First-principles data

Calculations on Ta₆Ni₇ [R3̄m] with r²SCAN+rVV10 yield a largest atomic magnetic moment of 0.50 μB, a saturation magnetization of 0.00 T, a magnitude of the spin polarization at the Fermi level of 0.00 % and a lowest energy among non-FM spin configurations, referenced to FM of -4 meV per magnetic atom. Calculations on YCuTe₂ [P2/m] with r²SCAN+rVV10 yield a ΔHf of -1.1 eV per atom. Calculations on Sr₆YMn(BO₃)₆ [P1̄] (temperature: 300) with Boltzmann equation in the hybrid HSE06 (remark: without scattering by spins) yield an average lattice thermal conductivity at 300 K from the Boltzmann transport equation (HSE06) of 1.56 W/(m·K), a smallest eigenvalue of κ_lat (HSE06, phonon BTE, T = 300 K) of 1.43 W/(m·K) and a lattice thermal conductivity anisotropy ratio κ_max/κ_min at 300 K (BTE, HSE06) of 1.20. Calculations on vanadium hemicarbide [P3̄1m] with r²SCAN yield a modulus of rigidity (G) of 134 GPa and a modulus of elasticity of 345 GPa.